Relaxed structures from a DFT study of the gas-phase silylation ScBr3 + SiH2Cl2 → Sc(SiHCl2)Br2 + HBr

They can include metastable forms and fragments. Learned potentials proposed many of the starting structures.

A free molecule (2 Br, 2 Cl, 1 H, 1 Sc and 1 Si atoms, singlet), relaxed in ωB97X-D3(BJ):
7
pbc="F F F"
Sc -0.709 -0.159 -0.279
Br -2.93 -0.483 0.611
Br -0.662 -0.411 -2.689
Cl 0.149 1.803 0.968
Si 1.961 0.444 0.758
H 1.454 0.197 -0.681
Cl 0.738 -1.391 1.31
